First-principles data

formula & space group & case & theory & remark & total energy minus that of the P$\bar{3}$m1 configuration in which 33% of pairs are unlike [meV per atom] \\
\hline
K$_{2}$NaCl$_{3}$ & P$\bar{3}$m1 & P$\bar{3}$m1-type order, 17% pairs of dissimilar atoms & GGA-PBEsol & doubtful: it includes the strain energy of another functional's geometry & -0.057 \\
ZrTi2N3 & P-3m1 & P3m1 order with 33% unlike pairs & PET-OMat-S (machine-learned potential) & - & 0.000 \\
Au2In6Sn & P-3m1 & P3m1 order with 33% unlike pairs & DFT-LDA & doubtful: it includes the strain energy of another functional's geometry & -0.244 \\
Pb$_{2}$GeSe$_{3}$ & P3m1 & P3m1-type order, 17% pairs of dissimilar atoms & GGA-PBEsol & doubtful: the cells may differ in a second way, such as a distortion that only some of them made, so their differences needn't come from the stated change & 1.346 \\
BaSr$_{2}$O$_{3}$ & P$\bar{3}$m1 & P3m1-type order, 33% pairs of dissimilar atoms & GGA-PBE & doubtful: it includes the strain energy of another functional's geometry & -0.105 \\
Zr$_{4}$Nb$_{2}$C$_{3}$N$_{3}$ & P3m1 & - & WC & doubtful: it includes the strain energy of another functional's geometry & 0.933 \\